Computed values

With HSE, we obtain for AgGeSiP3 in Cm, No. 8 (remark: doubtful) a calculated electronic band gap of 0.34 eV.
With rVV10, we obtain for ZrV2S4Se2 in P-3m1, No. 164 a minimum optical phonon frequency ω_min at the Γ point (imaginary modes negative) of 27.66 1/cm.
Calculations on Ti2Pt2NiCuAl2 in P-4m2, No. 115 (at 10 GPa) with HSE yield an average volume per atom of 13.4 Å³ per atom.
Calculations on LaCo2Al in R-3m, No. 166 (on the lattice of LaPd2Al) with r²SCAN yield a D(E) averaged from about 0.2 eV below to about 0.2 eV above E_F of 0.633 states/eV per atom, an average Fermi velocity of 3.524 10⁵ m/s, a spin polarization near the Fermi level of -12.81 % and a largest local spin magnetic moment μ_spin of 1.695 μB.